Simulation summary

hydroxyl-terminated α-Al<sub>2</sub>O<sub>3</sub>(0001) (15.3 μ-OH/nm²), band of the antisymmetric C-H stretch of CH2 bonded to C and Si (mixed with the antisymmetric C-H stretch of CH3 bonded to C; one mode per cell) at the reacting site after the step O-H* + Si(nPr)Cl3 → O-Si(nPr)Cl2* + HCl, 1.4 nm² per periodic cell by rev-vdW-DF2 (remark: the product may have lower forms) => ⟨d⟩ of the stretching bonds 1.103 Å